Computed values

ScIr₆Si₄ (space group P-6m2) was studied in DFT-PBEsol, where its density of states within about 0.4 eV of the Fermi level equals 0.347 states/eV per atom.